Compound & Space group & System & Functional & Remark & ¹¹⁵In nuclear quadrupole coupling constant [MHz] & Local spin population from Voronoi analysis [electrons] \\
\hline
cubic indium oxide & - & substitutional Ni impurity at the In site, charge 0, spin 1/2, on the In site with 6 O at a mean 2.18 Å, about Ci symmetry, nucleus: In with 6 O at 2.11 to 2.25 Å, 3.79 Å from the atom with the most spin, mean of 2 alike & DD-PBE0 on HSE06 geometries & - & -138 & 0.001 \\
monoclinic InGaZnO$_4$ (IGZO) & #10 & F–F defect pair (F$_{\mathrm{O}}$–F$_{\mathrm{i}}$), Ga and Zn ordered in rows, charge +2, spin 1, on the O site with 2 Ga and 2 Zn at a mean 1.99 Å, about C1 symmetry, nucleus: In with 6 O at 2.15 to 2.24 Å, 3.08 Å from the atom with the most spin & DD-PBE0 on HSE06 geometries & the defect's images may have set the spin's place & 188 & -0.003 \\